Zr at the Co position in C15 NbCo2 (25% Zr-doped) was studied in r2SCAN, where its cell parameter a equals 7.027 Å, its average of the 6 shortest interatomic distances from the doping site equals 2.437 Å and its volume change per atom equals 16.46 %. Mg8Bi (space group No. 139) was studied in HSEsol+SOC, where its density of states within about 0.2 eV of the Fermi energy equals 0.358 states/eV per atom. a Sc2FeAl4Ge2(100) slab (space group No. 139) (d_slab = 4.0 Å) was studied in PBEsol, where its total magnetic moment per atom equals 0.2 μB/atom. Within HSE06, a Ti4Nb3(110) slab (space group No. 139) (d_slab = 4.6 Å) is found to have a computed energy gap of 0.0 eV. Neutral antisite Mg on the Hf sublattice (site 1 of 2) in MgHf4S8 (space group No. 12) (26-atom simulation cell, with respect to the elemental phases) was studied in LDA (remark: doubtful: it includes the strain energy of another functional's geometry), where its ΔEf equals 1.0 eV. Sc3Rh2PdGa3 (space group No. 157) was studied in HSE06, where its density of states within about 0.4 eV of the Fermi energy equals 0.549 states/eV per atom. Within LDA+SOC, Bi substituting for Sn in U2Ru2Sn (space group P4/mbm) (1 in 6) (remark: doubtful: it includes the strain energy of another functional's geometry) is found to have a substitution energy of 0.6 eV. Within r²SCAN+rVV10, Fe at the Co position (7-fold site) in Ta4Co5Sb5 (space group No. 82) (substituted fraction x = 1/10) is found to have a net spin magnetic moment per cell of 1 μ_B and a largest local magnetic moment (spin contribution) of 1.268 μ_B. Within r²SCAN+SOC, Hf2Cu2Ga (space group No. 127) is found to have a density of states within about 0.4 eV of the Fermi energy of 0.541 states/eV per atom. An isolated sheet of Hf2VS4Te2 (space group No. 12) (thickness 1 layer) was studied in r²SCAN+D3(BJ), where its degree of spin polarisation around EF equals 67.96 % and its largest local magnetic moment (spin contribution) equals 1.571 μ_B. A neutral Mg-on-Au antisite (4-fold site) in Sr2MgAu3Al4 (space group P-4m2) (30-atom cell, from the pure elements) was studied in r²SCAN+D3(BJ)-ATM, where its ΔEf equals 1.2 eV. Within HSE06, a Pd3AsSe(100) slab (space group No. 12) (d_slab = 15.3 Å) is found to have a density of states within about 0.2 eV of the Fermi energy of 0.369 states/eV per atom.